First-principles data

crystal  symmetry  case  experiment  theory  remark  result
In3PSb2  P3m1, no. 156  (11-20) facet, t_film = 6.7 Å  -  GGA-PBEsol  -  average nearest-neighbor distance ⟨dNN⟩ 2.681 angstrom; film thickness (nucleus to nucleus) 5.231 angstrom; shortest nearest-neighbor distance 2.519 angstrom
IrCo2Ni  Pmmm  (110) surface, 4.2 Å film  -  CHGNet 0.3.0 (machine-learned potential)  not the ground state  specific surface energy 1.6 J m-2
Be4Te3Se  P-43m, no. 215  -  -  GLLB-SC  -  hole eff. mass (directional harmonic avg.) 0.312 m₀
zirconium titanium oxide (ZrTiO4)  P2/c, no. 13  (001) facet, t_film = 10.2 Å  -  GGA-PBE  -  VBM depth below vacuum 5.9 eV
iron cobalt oxide (Fe2CoO3)  -  (001) slab, ≈13-Å-thick layer  -  DFT-LDA  -  magnetic moment 1.8 μ_B/atom
MgZn2Si3N6  Cm  -  -  rev-vdW-DF2  -  average electron effective mass 0.25 m₀
wurtzite CdS  P6_3mc, no. 186  (10-10) facet, t_film = 18.1 Å  CdS (wurtzite, P63mc): electron affinity = 4.73 eV  GGA-PBE  -  electron affinity 4.7 eV
hafnium tungsten titanium carbide (HfW2Ti5C8)  C2/m, no. 12  neutral W vacancy defect (VW), 32-atom supercell, referenced to the pure elements  -  r²SCAN  -  ΔEf 4.1 eV
bct C  I4/mmm, no. 139  -  C (diamond, Fd-3m): smallest direct gap = 7.3 eV (298 K)  HSE  -  theoretical Eg^dir 5.975 eV
Al2PAs  P3m1, no. 156  (11-20) facet, t_film = 7.9 Å  -  GGA-PBEsol  -  VBM depth below vacuum 5.7 eV
MgCd2HgSe4  Cm  (010) surface, 4.3 Å film  -  GGA-PBEsol  -  average nearest-neighbor distance ⟨dNN⟩ 2.545 angstrom; film thickness (nucleus to nucleus) 2.707 angstrom; shortest nearest-neighbor distance 2.510 angstrom
Cd2I3Cl  -  sheet  -  r²SCAN  -  electron affinity 3.9 eV
magnesium mercury zinc oxide (Mg2HgZnO4)  Amm2, no. 38  (010) facet, t_film = 4.0 Å  -  r2SCAN+rVV10  doubtful: the cells may differ in a second way, such as a distortion that only some of them made, so their differences needn't come from the stated change  specific surface energy 3.2 J m-2
Hf4Se3S5  Cm, no. 8  ultrathin sheet, 1 layer thick  -  HSE06@PBE  -  VBM depth below vacuum 6.4 eV
Fe2SeTe  P-6m2, no. 187  (11-20) facet, t_film = 7.8 Å  -  GGA-PBEsol  -  magnetic moment 0.8 μ_B/atom
ZnCdS2  P-4m2  -  -  r2SCAN+D3(BJ)  -  Debye characteristic temperature from elastic data 272.7 K